Relaxed structures from a DFT study of the asymmetric 43.2° grain boundary (5 -8 4)/(-10 -2 1) (Σ35) in fcc Al

They can include metastable forms and reference structures, such as a clean host or a free molecule. Learned potentials proposed many of the starting structures, and made any amorphous part.

A form of the boundary (Al151), relaxed in r2SCAN:
151
Lattice="8.9323 0 -0.0036 4.4662 9.1529 -0.0088 2.4922 3.1477 30.3435" pbc="T T T"
Al 3.127 5.659 0.118
Al 4.914 7.852 0.335
Al 2.24 0.865 0.465
Al 4.002 3.033 0.666
Al 5.802 5.225 0.887
Al 7.61 7.421 1.087
Al 4.915 0.426 1.294
Al 6.684 2.593 1.417
Al 8.492 4.802 1.655
Al 10.272 6.991 1.897
Al 12.061 9.138 2.071
Al 9.396 2.177 2.179
Al 2.228 4.374 2.449
Al 4.018 6.52 2.692
Al 5.835 8.72 2.862
Al 3.12 1.704 3.026
Al 4.847 3.883 3.185
Al 6.725 6.118 3.405
Al 8.467 8.303 3.723
Al 5.821 1.297 3.851
Al 7.543 3.454 3.871
Al 9.399 5.707 4.211
Al 8.545 0.949 4.507
Al 11.212 7.832 4.483
Al 10.284 3.019 4.709
Al 4.987 7.411 5.198
Al 3.019 5.256 5.261
Al 3.927 2.467 5.568
Al 5.709 4.755 5.559
Al 7.572 7.011 6.084
Al 8.362 4.243 6.238
Al 9.48 9.104 6.218
Al 6.457 9.717 6.352
Al 6.539 2.256 6.655
Al 12.481 9.015 6.776
Al 10.475 3.235 7.391
Al 4.067 4.174 7.669
Al 6.599 5.121 8.007
Al 9.353 5.978 7.981
Al 11.944 6.704 8.011
Al 5.638 7.692 8.171
Al 8.265 8.487 8.508
Al 9.299 1.158 8.834
Al 10.875 9.434 8.751
Al 3.122 1.941 9.098
Al 5.752 2.856 9.35
Al 8.447 3.717 9.414
Al 11.093 4.608 9.735
Al 4.783 5.549 9.953
Al 7.515 6.394 10.164
Al 10.181 7.239 10.296
Al 12.823 8.123 10.419
Al 6.558 8.966 10.645
Al 9.251 9.829 10.917
Al 7.518 1.56 11.048
Al 10.197 2.423 11.247
Al 3.937 3.305 11.468
Al 6.621 4.177 11.644
Al 9.285 5.035 11.84
Al 11.951 5.936 12.069
Al 5.696 6.81 12.256
Al 8.385 7.669 12.464
Al 11.071 8.544 12.634
Al 13.742 9.408 12.82
Al 7.481 10.277 13.026
Al 5.713 2.001 13.219
Al 8.391 2.868 13.404
Al 11.067 3.738 13.605
Al 4.819 4.616 13.804
Al 7.495 5.483 14.001
Al 10.17 6.357 14.198
Al 12.849 7.235 14.4
Al 6.596 8.105 14.597
Al 9.279 8.976 14.789
Al 11.961 9.845 14.981
Al 5.706 10.715 15.165
Al 3.917 2.432 15.366
Al 6.599 3.302 15.558
Al 9.282 4.172 15.75
Al 3.029 5.043 15.947
Al 5.709 5.92 16.149
Al 8.383 6.794 16.345
Al 11.06 7.661 16.543
Al 4.811 8.54 16.742
Al 7.488 9.41 16.942
Al 10.165 10.277 17.128
Al 8.397 2.001 17.321
Al 2.136 2.87 17.527
Al 4.808 3.734 17.713
Al 7.493 4.608 17.883
Al 10.182 5.467 18.091
Al 3.928 6.341 18.278
Al 6.594 7.242 18.507
Al 9.257 8.1 18.703
Al 11.941 8.972 18.879
Al 5.681 9.854 19.1
Al 8.36 10.718 19.299
Al 6.627 2.448 19.43
Al 9.321 3.311 19.702
Al 3.055 4.154 19.928
Al 5.698 5.038 20.051
Al 8.364 5.883 20.183
Al 11.095 6.728 20.394
Al 4.786 7.67 20.611
Al 7.431 8.56 20.933
Al 10.126 9.421 20.996
Al 12.756 10.337 21.249
Al 6.58 11.12 21.513
Al 5.004 2.843 21.596
Al 7.614 3.79 21.839
Al 10.24 4.585 22.176
Al 3.934 5.574 22.336
Al 9.279 7.156 22.34
Al 6.525 6.299 22.366
Al 11.812 8.103 22.678
Al 5.403 9.043 22.956
Al 3.398 3.262 23.571
Al 9.339 10.021 23.691
Al 9.422 2.56 23.995
Al 6.398 3.174 24.129
Al 7.517 8.034 24.108
Al 8.306 5.266 24.263
Al 10.169 7.522 24.788
Al 11.952 9.811 24.778
Al 10.892 4.866 25.149
Al 12.859 7.021 25.086
Al 5.594 9.258 25.638
Al 7.333 11.328 25.84
Al 4.666 4.446 25.864
Al 6.479 6.571 26.136
Al 8.336 8.824 26.476
Al 10.057 10.98 26.496
Al 7.411 3.974 26.624
Al 9.153 6.159 26.942
Al 11.031 8.394 27.162
Al 12.758 10.574 27.321
Al 10.043 3.557 27.485
Al 11.861 5.758 27.655
Al 13.65 7.903 27.898
Al 6.483 10.1 28.168
Al 3.817 3.139 28.276
Al 5.606 5.286 28.45
Al 7.386 7.475 28.692
Al 9.194 9.684 28.929
Al 10.963 11.851 29.053
Al 8.268 4.856 29.26
Al 10.076 7.053 29.46
Al 11.877 9.244 29.681
Al 13.639 11.412 29.882
Al 10.965 4.425 30.012
Al 12.751 6.618 30.229

A form of the boundary (Al153), relaxed in r2SCAN:
153
Lattice="8.9323 0 0.0039 4.4662 9.1529 0.0065 2.423 2.3874 30.719" pbc="T T T"
Al 3.126 5.668 0.11
Al 4.918 7.851 0.324
Al 2.236 0.862 0.491
Al 4.013 3.036 0.68
Al 5.807 5.231 0.883
Al 7.599 7.423 1.096
Al 4.909 0.425 1.294
Al 6.68 2.598 1.435
Al 8.482 4.788 1.636
Al 10.271 6.994 1.854
Al 12.074 9.171 2.045
Al 9.383 2.174 2.213
Al 2.233 4.366 2.434
Al 4.017 6.527 2.649
Al 5.805 8.724 2.894
Al 3.114 1.7 3.034
Al 4.879 3.899 3.194
Al 6.715 6.101 3.411
Al 8.458 8.289 3.732
Al 5.795 1.307 3.857
Al 7.545 3.45 3.916
Al 9.372 5.676 4.126
Al 11.219 7.91 4.334
Al 8.473 0.945 4.621
Al 10.285 3.027 4.719
Al 3.106 5.207 5.071
Al 4.961 7.333 5.176
Al 3.948 2.544 5.537
Al 2.115 0.443 5.64
Al 5.741 4.722 5.658
Al 7.507 6.94 6.152
Al 8.464 4.263 6.273
Al 9.315 9.252 6.311
Al 10.231 6.757 6.466
Al 6.664 2.149 6.712
Al 12.395 8.718 6.847
Al 10.37 2.775 7.461
Al 3.997 3.928 7.785
Al 6.616 4.771 8.144
Al 5.631 7.395 8.231
Al 11.954 6.417 8.408
Al 9.284 5.458 8.467
Al 8.316 8.1 8.626
Al 10.868 9.126 8.899
Al 9.258 0.766 8.988
Al 3.099 1.589 9.219
Al 5.696 2.535 9.468
Al 8.383 3.26 9.658
Al 11.102 4.188 9.934
Al 4.807 5.183 10.137
Al 7.453 6.052 10.372
Al 10.168 6.915 10.542
Al 12.832 7.769 10.645
Al 6.558 8.615 10.768
Al 9.23 9.482 11.075
Al 7.473 1.179 11.229
Al 10.179 2.036 11.427
Al 3.926 2.932 11.648
Al 6.592 3.804 11.829
Al 9.26 4.672 12.018
Al 11.938 5.564 12.251
Al 5.674 6.458 12.456
Al 8.36 7.318 12.653
Al 11.052 8.185 12.838
Al 13.727 9.051 13.006
Al 7.463 9.909 13.205
Al 5.691 1.635 13.399
Al 8.369 2.504 13.585
Al 11.046 3.374 13.784
Al 4.799 4.253 13.988
Al 7.474 5.122 14.185
Al 10.147 5.995 14.379
Al 12.826 6.874 14.591
Al 6.575 7.746 14.785
Al 9.256 8.617 14.98
Al 11.941 9.486 15.171
Al 1.218 1.201 15.358
Al 3.893 2.069 15.546
Al 6.579 2.939 15.737
Al 9.26 3.81 15.932
Al 3.008 4.682 16.126
Al 5.688 5.56 16.338
Al 8.361 6.434 16.531
Al 11.036 7.302 16.729
Al 4.789 8.181 16.933
Al 7.466 9.052 17.132
Al 10.144 9.921 17.317
Al 8.372 1.646 17.512
Al 2.108 2.505 17.711
Al 4.783 3.371 17.879
Al 7.475 4.237 18.064
Al 10.161 5.098 18.261
Al 3.897 5.992 18.466
Al 6.575 6.884 18.699
Al 9.243 7.751 18.887
Al 11.909 8.623 19.068
Al 5.656 9.519 19.289
Al 8.361 10.377 19.488
Al 6.605 2.074 19.642
Al 9.277 2.941 19.949
Al 3.003 3.786 20.071
Al 5.666 4.641 20.174
Al 8.382 5.504 20.345
Al 11.028 6.372 20.579
Al 4.733 7.368 20.783
Al 7.451 8.296 21.059
Al 10.139 9.02 21.248
Al 12.736 9.967 21.498
Al 6.577 10.789 21.729
Al 4.967 2.43 21.818
Al 7.518 3.456 22.091
Al 6.551 6.097 22.25
Al 3.881 5.138 22.309
Al 10.204 4.161 22.486
Al 9.219 6.785 22.573
Al 11.838 7.628 22.932
Al 5.465 8.781 23.256
Al 3.44 2.838 23.87
Al 9.17 9.407 24.004
Al 5.604 4.799 24.251
Al 6.52 2.303 24.405
Al 7.371 7.293 24.444
Al 8.327 4.616 24.565
Al 9.254 1.96 25.07
Al 10.093 6.833 25.059
Al 11.887 9.012 25.18
Al 10.874 4.223 25.541
Al 12.729 6.349 25.645
Al 5.55 8.529 25.998
Al 7.362 10.61 26.096
Al 4.615 3.646 26.382
Al 6.463 5.88 26.591
Al 8.29 8.106 26.801
Al 10.039 10.249 26.86
Al 7.377 3.267 26.985
Al 9.12 5.455 27.305
Al 10.956 7.657 27.523
Al 12.721 9.856 27.683
Al 10.03 2.832 27.823
Al 11.818 5.029 28.068
Al 4.669 7.19 28.279
Al 6.452 9.381 28.504
Al 3.76 2.385 28.672
Al 5.563 4.562 28.863
Al 7.353 6.767 29.081
Al 9.154 8.957 29.282
Al 10.926 11.13 29.422
Al 8.236 4.132 29.62
Al 10.028 6.324 29.834
Al 11.822 8.52 30.037
Al 13.599 10.694 30.226
Al 10.916 3.705 30.393
Al 12.709 5.888 30.607
